First-principles data

When hexagonal MgCa₂Te₃ (P6₃/mmc) is calculated with r2SCAN+rVV10, the magnetic moment per atom is 0.00 Bohr magnetons per atom. When triclinic V₂AlSe₄ (P1̄) is calculated with r2SCAN+rVV10, the magnetic moment per atom is 0.00 Bohr magnetons per atom. When Sr6MgFe2WO14 (P4) is calculated with r2SCAN+U (remark: the magnetic order is undecided), the magnetic moment per atom is 0.33 Bohr magnetons per atom. When Bi4Se5S (C2/m) is calculated with HSEsol, the magnetic moment per atom is 0.00 Bohr magnetons per atom. When CaYGaSe4 (Pnma) is calculated with r2SCAN+rVV10, the magnetic moment per atom is 0.00 Bohr magnetons per atom. When trigonal Cd₄Ca₇Sb₄Te₅ (P3̄m1) is calculated with r2SCAN+rVV10, the magnetic moment per atom is 0.00 Bohr magnetons per atom. We ran r2SCAN+rVV10 on rhombohedral PaAcC₂ (R3̄m) and found that its magnetic moment per atom is 0.00 Bohr magnetons per atom. We ran r²SCAN on monoclinic BiLu₂LiO₆ (P2₁/c) and found that its magnetic moment per atom is 0.00 Bohr magnetons per atom. We ran r²SCAN on tetragonal FeNiCu₂S₄ (P4̄2m) and found that its magnetic moment per atom is 0.00 Bohr magnetons per atom. We ran r2SCAN+rVV10 on Mg2IrZn (Fm-3m) and found that its magnetic moment per atom is 0.00 Bohr magnetons per atom. We ran r²SCAN on wurtzite InAs (P6₃mc) and found that its magnetic moment per atom is 0.00 Bohr magnetons per atom. We ran r²SCAN on cubic ThTe (Fm3̄m) and found that its magnetic moment per atom is 0.00 Bohr magnetons per atom.